DFT results

Ti3Pt2NiSi3 (P3m1) by r2SCAN+rVV10 => formation energy -0.9 eV per atom
Ta2W6NbMo (Amm2) by optB86b-vdW (remark: doubtful: it includes the strain energy of another functional's geometry) => formation energy -0.1 eV per atom
RuNi2Cu2 (R-3m) by PBEsol => formation energy 0.1 eV per atom
RbHS (P2_1/m) by r2SCAN => formation energy -0.9 eV per atom; vs experiment: RbHS (R-3m): formation enthalpy = -268.2 kJ/mol (298 K)
GdSeO3Cl (Pnma) by HSE06 => formation energy -2.1 eV per atom
MgGeSbAs (I2_12_12_1) by PBEsol => formation energy -0.1 eV per atom
Sc2As (P4/nmm) by r2SCAN+D3(BJ)-ATM => formation energy -1.2 eV per atom
SrMgAu5 (I-4m2) by PET-OMAD-S (machine-learned potential) => formation energy -0.5 eV per atom